Simulation summary

crystal & space group & system & theory & remark & result & lab value \\
\hline
ordered InAs$_{0.4}$Sb$_{0.6}$ & I$\bar{4}$m2, no. 119 & - & PET-OMAD-S (machine-learned potential) & without LO-TO splitting & top zone-centre optical mode 203 1/cm & - \\
Fe$_3$GaO$_6$ & R3, no. 146 & - & PBE & - & largest on-site spin moment 3.781 Bohr magnetons & - \\
ordered Rb$_{0.5}$K$_{0.5}$WO$_3$ & Fm$\bar{3}$m, no. 225 & - & PBEsol & doubtful: the cell and its end members may not have kept one structure & mixing energy relative to KWO$_3$ and RbWO$_3$ in the Pm$\bar{3}$m structure 1.865 meV/atom & - \\
MnAuZn2 & P4/mmm & - & PET-OMat-S (machine-learned potential) & - & bulk modulus K 100 GPa & - \\
reidite (ZrSiO$_4$) & I4$_1$/a, no. 88 & (001) slab, 13.3 Å film & PBE+rVV10L & doubtful: it includes the strain energy of another functional's geometry & surface energy γ 1.15 J/m2 & - \\
VMo$_3$Co$_4$Si$_4$ & P$\bar{4}$3m, no. 215 & - & PBE & - & largest on-site spin moment 0.546 Bohr magnetons; mixing energy relative to VCoSi and MoCoSi in the F$\bar{4}$3m structure -1.689 meV/atom & - \\
ordered Hf$_{0.5}$Zr$_{0.5}$N & P2/m, no. 10 & - & PET-OMat-S (machine-learned potential) & - & bulk modulus K 244 GPa & - \\
InGa$_2$Sb$_3$Te$_9$ & - & ultrathin sheet & RPBE & doubtful & IP 4.51 eV & - \\
HfSnS2Se2 & Pm & sheet, 2 layers & HSE06 & doubtful: the gap is so narrow that the bands may be crossed or inverted & calculated E$_g$^dir 1.103 eV & - \\
NiAs-type NiBi & P63/mmc & (10-10) surface, 3.6 Å film & PBE & - & work function φ 4.48 eV & - \\
TiO2 & Pnma & (010) surface, 5.6 Å film & PBEsol & - & electron affinity (EA) 4.37 eV & TiO2 (rutile, P42/mnm): electron affinity 4 eV \\
CoNi$_3$Si$_8$ & Pm$\bar{3}$m, no. 221 & - & PBE & - & formation energy per atom -0.41 eV per atom & - \\
NaBiZrTiO6 & Cm & - & TPSS & - & calculated E$_g$ 3.20 eV & - \\
ZrVF6 & I4/mmm & W substituting for V, 1 in 4 & PBEsol & - & energy of substitution 5.63 eV & - \\
CoNiGeSi(010) slab & Pmc2$_1$, no. 26 & 5.9 Å film & AM05 & - & density of states within about 0.2 eV of the Fermi energy 0.535 states/eV per atom & - \\
ordered Mg$_{0.2}$Zn$_{0.8}$Se$_{0.6}$Te$_{0.4}$ & Cm, no. 8 & - & r2SCAN & - & cell length a 13.83 Å; cell length b 4.181 Å; c-axis length 10.24 Å & - \\
WC-type NbN(11$\bar{2}$0) slab & - & 5.8 Å film & PBEsol & - & calculated E$_g$ 0.00 eV & bulk NbN (phase not stated): band gap 0 eV (a metal, no gap) \\
SrCl$_2$(010) slab & Pnnm, no. 58 & 16.6 Å film & PBEsol & - & IP 7.54 eV & - \\
Li$_3$PS$_2$Se$_2$(100) slab & P$\bar{4}$2$_1$m, no. 113 & 15.4 Å film & WC & - & electron affinity (EA) 4.12 eV & - \\
1T-PtSe$_2$ & - & Sn at the Pt position (SnPt), under +2.4% of biaxial strain in the (0001) plane, 1 in 9 & PBE+D3(BJ) & - & density of states within about 0.4 eV of the Fermi energy 0.290 states/eV per atom & - \\
ordered Ge$_{0.25}$Sn$_{0.75}$O$_2$ & P2/m, no. 10 & - & rigid-ion Morse (force field) & - & mean atomic volume 11.3 Å³/atom & - \\
Sr2ZrSnO6 & I4/m & N substituting for O (6-fold site), 8.33% N & r2SCAN & - & cell length a 5.750 Å; c-axis length 8.341 Å; average bond length at the dopant site (2 nearest neighbors) 2.113 Å; volumetric strain based on volume per atom 1.055 % & - \\
ordered BaHf$_{0.25}$Zr$_{0.75}$S$_3$ & P$\bar{1}$, no. 2 & - & PBEsol & - & mean atomic volume 24.2 Å³/atom & - \\
B20 CoGe & - & Zn at the Co position (ZnCo), 1 in 16 & PBE & - & energy of substitution 1.58 eV & - \\